Computed values

formula  space group  case  method  remark  result
TiPdGe  P31m  Nb substituting for Pd, 1 in 9  r2SCAN meta-GGA  -  lattice constant a 6.742 Å; lattice constant c 3.581 Å; mean distance from the doped site to its 4 nearest neighbours 2.660 Å; change in volume per atom 0.602 %
Bi4Pt2Rh  C2/m, No. 12  -  PET-MAD-S 1.6 (machine-learned potential)  -  formation energy -0.24 eV per atom
RuFeTe4  P2/m  neutral Te vacancy (4-fold site), 24-atom cell, from the pure elements  r²SCAN+rVV10  -  formation energy 3.55 eV
Al4Cr  I4/m, No. 87  (101) slab, t_film = 12.1 Å  r2SCAN meta-GGA  -  magnetic moment 0.56 μB per atom
Tl4SiS4  Cc, No. 9  Cd atom occupying a Tl lattice site (site 1 of 4), substitution level 1/16  DFT (PBEsol)  doubtful  net spin moment of the cell 0.333 μB; largest spin moment on one atom 0.047 μB
spinel VMg2O4  -  Sc atom occupying a vanadium lattice site, substitution level 1/4  HSE06 hybrid DFT  -  net spin moment of the cell 2 μB; largest spin moment on one atom 0.809 μB
ZrLa6O12  R-3, No. 148  neutral La interstitial, cell size N_atoms = 38  SG4  -  density of states within about 0.4 eV of the Fermi level 0.753 states/eV per atom
Ge3Te4  C2/m  (110) surface, 11.4 Å film  DFT (PBEsol)  -  surface energy 0.30 J/m²
W8Ta3Zr  P3m1, No. 156  -  r²SCAN+SOC  -  density of states within about 0.4 eV of the Fermi level 0.652 states/eV per atom
Bi2Sb2S2TeSe3  Cm, No. 8  -  HSE06@PBE  -  calculated band gap 0.80 eV
MnTlCs2Cl6  -  (110) film, thickness t ≈ 8 Å (ordered-cell indices), F substitution at the outermost Cl sites  DFT-LDA  -  magnetic moment 0.40 μB per atom
NbWMo2  F-43m  (110) surface, 4.5 Å film  r²SCAN+SOC  -  work function 4.39 eV
Al2In3P3Sb2  Cm, No. 8  (010) slab, t_film = 4.2 Å  HSE06 hybrid DFT  -  surface energy 0.47 J/m²
Ga3Au4La  P4/mmm, No. 123  Pb atom occupying a Ga lattice site (5-fold site), substitution level 1/12  r2SCAN meta-GGA  -  density of states within about 0.4 eV of the Fermi level 0.408 states/eV per atom
WTaS2Se2  Cm, No. 8  sheet, layer number N = 1  optB88-vdW  doubtful: it includes the strain energy of another functional's geometry  formation energy -0.81 eV per atom
FeHfP  Pnma, No. 62  (100) slab, t_film = 15.5 Å  HSE06 hybrid DFT  -  work function 4.85 eV